We ran r²SCAN-D4/SMD//B3LYP-D4 on the aqueous oxidation of the Ge-H bond of Ge(GeH3)2(OH)-H (a cluster model of germanium) by HO2⁻ (3 further explicit waters, etchant at 1 mol/L, one-step oxidation) (remark: this method missed its lab check; the change with temperature is unreliable; B3LYP-D4 and ωB97M-V disagree, so the saddle may be misplaced; ωB97M-V's barriers for Ge and SiGe are far above those from measured etch rates) and found that its common logarithm of the transition-state theory (TST) rate per bond per second in 1 molar etchant at 80 °C is 2.1.
When the SiH2(OSiH3)–OSiH3 + HF/H3O⁺ reaction in water (Si–O cleavage, cluster model of hydrogen silsesquioxane) (3 additional explicit water molecules, 1 M preassociated etchant, associative pathway) is calculated with ωB97M-V/C-PCM//B3LYP-D4 (remark: this method missed its lab check; the change with temperature is unreliable), the log10(k_Eyring/s⁻¹) per bond at 80 °C with 1 mol/L pre-associated etchant is 0.1.
We ran LC-ωPBE-D3(BJ)/SMD//B3LYP-D4 on the aqueous cleavage of the Si-C bond of Si(OH)3-CH2SiH3 (a cluster model of SiC or SiCO) by water (helped by ethylenediamine) (3 extra explicit H2O, [etchant] = 1 M, associative pathway) (remark: this method missed its lab check; the change with temperature is unreliable) and found that its common logarithm of the transition-state theory (TST) rate per bond per second in 1 molar etchant at 80 °C is -7.9.
When the aqueous cleavage of the Si-O bond of Si(CH3)(OH)2-OSiH3 (a cluster model of a low-k organosilicate) by NH2O⁻ (3 further explicit waters, etchant at 1 mol/L, associative path) is calculated with r²SCAN-D4/SMD//B3LYP-D4 (remark: this method missed its lab check; the change with temperature is unreliable), the common logarithm of the transition-state theory (TST) rate per bond per second in 1 molar etchant at 80 °C is 3.7.
When Si-O hydrolysis of Si(OH)3-OZr(OH)3 (Zr silicate cluster) aided by H3PO4(aq) (3 extra explicit H2O, [etchant] = 1 M, associative pathway) is calculated with ωB97M-V/C-PCM//B3LYP-D4 (remark: this method missed its lab check; the change with temperature is unreliable; the metal has fewer neighbors than in many solids, so may react far more easily than its film; the metal may hold too few waters; forms with a further bridge, which can be much lower, were left out), the common logarithm of the transition-state theory (TST) rate per bond per second in 1 molar etchant at 80 °C is -1.7 and the common logarithm of the transition-state theory (TST) rate per bond per second in 1 molar etchant at 160 °C is 0.8.
We ran ωB97M-V/C-PCM//B3LYP-D4 on hydrolytic cleavage of the indium–antimony bond of the InSb model compound InCl2(H2O)-SbH2 by H3O⁺ in aqueous acid (hydrolytic pathway, 1 M etchant, 3 added explicit waters) (remark: this method missed its lab check; the change with temperature is unreliable; the metal has fewer neighbors than in many solids, so may react far more easily than its film; the metal may hold too few waters; ωB97M-V's barriers on metals are below measured ones) and found that its common logarithm of the transition-state theory (TST) rate per bond per second in 1 molar etchant at 80 °C is -7.4 and its common logarithm of the transition-state theory (TST) rate per bond per second in 1 molar etchant at 160 °C is -5.5.
When the aqueous cleavage of the Si-O bond of Si(OH)F2-OSiH3 (a cluster model of SiO2) by acid hydrolysis with H3O⁺ (3 further explicit waters, etchant at 1 mol/L, associative path) is calculated with DLPNO-CCSD(T)/CBS//B3LYP-D4 plus ωB97M-V/SMD solvation (remark: this method missed its lab check; the change with temperature is unreliable; probably too high, as the hydronium must stay beside the bond), the common logarithm of the transition-state theory (TST) rate per bond per second in 1 molar etchant at 80 °C is -1.1 and the common logarithm of the transition-state theory (TST) rate per bond per second in 1 molar etchant at 160 °C is -0.5.
When Si–O scission in SiO2 by NH2OH(aq) (attacking atom: O, cluster model: Si(OH)F2-OSiH3) (3 extra explicit H2O, [etchant] = 1 M, associative pathway) is calculated with DLPNO-CCSD(T)/CBS//B3LYP-D4 plus ωB97M-V/SMD solvation (remark: this method missed its lab check; the change with temperature is unreliable), the common logarithm of the transition-state theory (TST) rate per bond per second in 1 molar etchant at 80 °C is -0.5.
When aqueous Si–O hydrolysis (cluster: Si(OSiH3)2F-OSiH3, model for: SiO2, reagent: H2O, assisting species: HF) (3 extra explicit H2O, [etchant] = 1 M, associative pathway) is calculated with r²SCAN-D4/SMD//B3LYP-D4 (remark: this method missed its lab check; the change with temperature is unreliable), the common logarithm of the transition-state theory (TST) rate per bond per second in 1 molar etchant at 80 °C is 2.5.
We ran r²SCAN-D4/SMD//B3LYP-D4 on the aqueous cleavage of the Si-O bond of Si(OSiH3)F2-OSiH3 (a cluster model of SiO2) by HF with H3O⁺ (3 further explicit waters, etchant at 1 mol/L, its parts already together, associative path) (remark: this method missed its lab check; the change with temperature is unreliable) and found that its log10(k_Eyring/s⁻¹) per bond at 80 °C with 1 mol/L pre-associated etchant is 3.9.
We ran DLPNO-CCSD(T)/CBS//B3LYP-D4 plus ωB97M-V/SMD solvation on peracetic acid oxidation of the Si-H bond of SiF3-H in water (1 M etchant, +3 explicit H2O, multi-step oxidation) (remark: this method missed its lab check; the change with temperature is unreliable; B3LYP-D4 and ωB97M-V disagree, so the saddle may be misplaced) and found that its common logarithm of the transition-state theory (TST) rate per bond per second in 1 molar etchant at 80 °C is 1.3.
We ran LC-ωPBE-D3(BJ)/SMD//B3LYP-D4 on the Si-O acid hydrolysis step in wet etching of Zr silicate with aqueous H3O⁺ (cluster model Si(OH)3-OZr(OH)3) (3 extra explicit H2O, [etchant] = 1 M, associative pathway) (remark: this method missed its lab check; the change with temperature is unreliable; the metal has fewer neighbors than in many solids, so may react far more easily than its film; the metal may hold too few waters; forms with a further bridge, which can be much lower, were left out) and found that its common logarithm of the transition-state theory (TST) rate per bond per second in 1 molar etchant at 80 °C is 1.5 and its common logarithm of the transition-state theory (TST) rate per bond per second in 1 molar etchant at 160 °C is 3.4.
When the aqueous oxidation of the Si-Si bond of Si(SiH3)2(OH)-SiH3 (a cluster model of silicon) by peracetic acid with HF (3 additional explicit water molecules, 1 M preassociated etchant, stepwise oxidation) is calculated with ωB97M-V/C-PCM//B3LYP-D4 (remark: this method missed its lab check; the change with temperature is unreliable), the log10(k_Eyring/s⁻¹) per bond at 80 °C with 1 mol/L pre-associated etchant is -3.8.
When the aqueous oxidation of the Si-H bond of Si(SiH3)3-H (a cluster model of silicon) by H2O2 with F⁻ (3 additional explicit water molecules, 1 M preassociated etchant, stepwise oxidation) is calculated with r²SCAN-D4/SMD//B3LYP-D4 (remark: this method missed its lab check; the change with temperature is unreliable), the log10(k_Eyring/s⁻¹) per bond at 80 °C with 1 mol/L pre-associated etchant is -1.0.
We ran r²SCAN-D4/SMD//B3LYP-D4 on the aqueous oxidation of the Si-Si bond of SiH(SiH3)(OH)-SiH3 (a cluster model of silicon) by H2O2 (3 further explicit waters, etchant at 1 mol/L, one-step oxidation) (remark: this method missed its lab check; the change with temperature is unreliable; a lower path may exist) and found that its common logarithm of the transition-state theory (TST) rate per bond per second in 1 molar etchant at 80 °C is 1.9.
We ran PBE0-D3(BJ)/SMD//B3LYP-D4 on the aqueous cleavage of the B-O bond of B(OH)2-OPO(OH)2 (a cluster model of borophosphosilicate glass) by HF (3 extra explicit H2O, [etchant] = 1 M, associative pathway) (remark: this method missed its lab check; the change with temperature is unreliable) and found that its common logarithm of the transition-state theory (TST) rate per bond per second in 1 molar etchant at 80 °C is 7.7.
When the aqueous cleavage of the Sn-O bond of Sn(OH)3-OGa(OH)2(H2O) (a cluster model of an oxide of In, Ga, Zn or Sn, such as IGZO or ITO) by water (pure-water hydrolysis, 3 explicit water molecules added) is calculated with PBE0-D3(BJ)/SMD//B3LYP-D4 (remark: this method missed its lab check; the change with temperature is unreliable; the metal has fewer neighbors than in many solids, so may react far more easily than its film; the metal may hold too few waters; ωB97M-V's barriers on metals are below measured ones; forms with a further bridge, which can be much lower, were left out), the log10 of the Eyring rate constant per bond (s⁻¹) in pure water at 80 °C is 7.2 and the log10 of the Eyring rate constant per bond (s⁻¹) in pure water at 160 °C is 8.2.
We ran PBE0-D3(BJ)/SMD//B3LYP-D4 on Si–Si oxidation in SiH2(OH)–Si(SiH3)3 (Si cluster model) by CH3COOOH(aq) (1 M etchant, +3 explicit H2O, multi-step oxidation) (remark: this method missed its lab check; the change with temperature is unreliable) and found that its common logarithm of the transition-state theory (TST) rate per bond per second in 1 molar etchant at 80 °C is 1.1.
We ran r²SCAN-D4/SMD//B3LYP-D4 on the H3O⁺-assisted cleavage of the Si–N bond of Si(NH2)2(OH)-NH2 (a Si3N4 model cluster) by HF in water (3 additional explicit water molecules, 1 M preassociated etchant, associative pathway) (remark: this method missed its lab check; the change with temperature is unreliable; another path, with a much lower barrier, may be taken instead; ωB97M-V's Si-N barriers are far below those from measured etch rates) and found that its log10(k_Eyring/s⁻¹) per bond at 80 °C with 1 mol/L pre-associated etchant is 5.6.
When the reaction in which Br2 in water oxidizes the indium–phosphorus bond of the InP model cluster InCl2(H2O)-PH2 (1 M etchant, +3 explicit H2O, multi-step oxidation) is calculated with LC-ωPBE-D3(BJ)/SMD//B3LYP-D4 (remark: this method missed its lab check; the change with temperature is unreliable; rough, as its top isn't a saddle; the metal has fewer neighbors than in many solids, so may react far more easily than its film; the metal may hold too few waters; ωB97M-V's barriers on metals are below measured ones), the common logarithm of the transition-state theory (TST) rate per bond per second in 1 molar etchant at 80 °C is 8.5.
We ran r²SCAN-D4/SMD//B3LYP-D4 on the aqueous oxidation of the Si-Si bond of Si(OH)-Si across the dimer of a nine-atom cage cut from Si(100) and capped with H (a cluster model of silicon) by HO2⁻ (3 further explicit waters, etchant at 1 mol/L, multistep oxidation) (remark: this method missed its lab check; the change with temperature is unreliable) and found that its common logarithm of the transition-state theory (TST) rate per bond per second in 1 molar etchant at 80 °C is 7.0.
When the Si–C cleavage reaction Si(OH)3–CH3 + H2O in aqueous solution (ethylenediamine-assisted, cluster model of low-k OSG) (3 extra explicit H2O, [etchant] = 1 M, associative pathway) is calculated with PBE0-D3(BJ)/SMD//B3LYP-D4 (remark: this method missed its lab check; the change with temperature is unreliable), the common logarithm of the transition-state theory (TST) rate per bond per second in 1 molar etchant at 80 °C is -11.1.
When hydrolytic cleavage of the indium–oxygen bond of the In2O3 model compound In(OH)F(H2O)-OIn(OH)2(H2O) by H3O⁺ in aqueous acid (hydrolytic pathway, 1 M etchant, 3 added explicit waters) is calculated with LC-ωPBE-D3(BJ)/SMD//B3LYP-D4 (remark: this method missed its lab check; the change with temperature is unreliable; the metal has fewer neighbors than in many solids, so may react far more easily than its film; the metal may hold too few waters; ωB97M-V's barriers on metals are below measured ones; forms with a further bridge, which can be much lower, were left out), the common logarithm of the transition-state theory (TST) rate per bond per second in 1 molar etchant at 80 °C is 4.6 and the common logarithm of the transition-state theory (TST) rate per bond per second in 1 molar etchant at 160 °C is 5.9.
When Ge–Ge oxidation in GeHF2–GeH3 (Ge cluster model) by HO2⁻(aq) (1 M etchant, +3 explicit H2O, multi-step oxidation) is calculated with ωB97M-V/C-PCM//B3LYP-D4 (remark: this method missed its lab check; the change with temperature is unreliable; probably too high, as this functional overestimates saddles with a long O-O bond; ωB97M-V's barriers for Ge and SiGe are far above those from measured etch rates), the common logarithm of the transition-state theory (TST) rate per bond per second in 1 molar etchant at 80 °C is -2.0.